{"formula": "reduced-density amorphous InGaZnO₄ (ρ = 4.75 g cm⁻³)", "case": "Ga atom (bonded to 4 O; to 5 O without the defect; 2.58 Å from the defect) at interstitial H (charge +1; as a hydroxyl; nearest metals Ga at 2.3 Å, Ga at 2.6 Å, In at 2.7 Å, Ga at 2.9 Å and Ga at 3.1 Å)", "xc": "DFT-r2SCAN", "remark": "not checked against measurements; a learned potential made the glass; includes a lasting rearrangement of the glass; without the cell's charged background, about 0.2 eV higher per unit of positive charge; with the core hole its sign may differ", "Ga 1s binding energy shift without final-state effects, relative to the Ga average in the defect-free film [eV]": 0.04, "Ga 1s binding energy shift without final-state effects, relative to the same atom in the absence of the defect [eV]": 0.37}
{"formula": "SiO₂ glass", "case": "reaction Si-O + H2 → Si-H + H-O of one molecule with one Si-O bond, at one 1.65 Å bond picked for a low transition state, with the attacked Si bonded to 4 O, and the leaving O to 2 Si at an angle of 157° to the bond, in the product", "xc": "r2SCAN+rVV10", "remark": "a learned potential made the glass", "partial charge of the attacked silicon from Bader analysis [e]": 3.12, "Bader charge on the leaving O atom [e]": -1.49, "Bader charge of the molecule-derived attacking H [e]": -0.65, "Bader charge q(H) of the transferred atom [e]": 0.67}
{"formula": "OH-terminated m-HfO₂(-111) (terminal OH: 2.3 nm⁻², bridging OH: 2.3 nm⁻²)", "case": "C atom (in C2H6HfO2; bonded to 3 H and O; C-O 1.43 Å) of the adsorbed product of the step O-H* + O-Hf(OMe)3* → (O)2Hf(OMe)2* + MeOH (earlier: Hf(OMe)4 monomer binds at O-H and loses OMe as MeOH), coverage 0.76 per nm²", "xc": "PBEsol ΔSCF on r2SCAN+rVV10 geometries", "remark": "its lab check passed, but had no case like this; the product may have lower forms", "C 1s BE (vs. E_vac of the adsorbate-free surface, one-point calibration to experiment) [eV]": 290.80}